Q: What does r2SCAN+rVV10 give for the band of the symmetric Si-C stretch of CH3 bonded to Si (one mode per cell) at the reacting site after the step O-H* + SiMe3(NMe2) → O-SiMe3* + HNMe2 on hydroxylated α-Al2O3(1-102), with 4.1 terminal OH and 4.1 bridging OH per nm² (1.2 nm² cell) (remark: such values missed their lab check in r2SCAN+rVV10; the product may have lower forms)?
A: The harmonic wavenumber is 634 cm-1.

Task: estimate the DFT (r2SCAN) result for C on As's site next to a vacancy of As in zinc-blende GaAs (F-43m) (charge +2, Cs symmetry, local vibrational mode: the highest of 3, mainly a stretch of Ga-C).
Answer: harmonic wavenumber 629 cm-1, harmonic wavenumber (64-site cell, one k-point) 637 cm-1 and harmonic wavenumber (¹³C in place of ¹²C at the defect's C) 606 cm-1

Task: estimate the r2SCAN+rVV10 result for the band of the C-C stretch of CH3 bonded to C (mixed with the skeletal bend at C bonded to three C and Hf; 2 modes per cell) at the reacting site after the step Si-H* + Hf(MeCp)2Me(OMe) → Si-Hf(MeCp)2(OMe)* + CH4 on Si(100)-(2×1)-H phase with all dimers doubly occupied as H–Si–Si–H (1.2 nm² cell) (remark: the product may have lower forms).
Answer: harmonic wavenumber (intensity-weighted mean) 644 cm-1 and harmonic wavenumber with D in place of H 584 cm-1

Q: What does rev-vdW-DF2 give for the band of the bend of CH bonded to two C and Ru (mixed with the Si-O stretch of OH bonded to Ru and Si; the 5th highest in wavenumber of 5 such; 6 modes per cell) at the reacting site after the step O-H* + RuCp2 → O-Ru(C5H5)* + CpH on α-cristobalite SiO2(101) with 4.9 single silanols per nm² (1.6 nm² cell) (remark: such values missed their lab check in r2SCAN+rVV10; the product may have lower forms)?
A: The harmonic wavenumber (intensity-weighted mean) is 815 cm-1.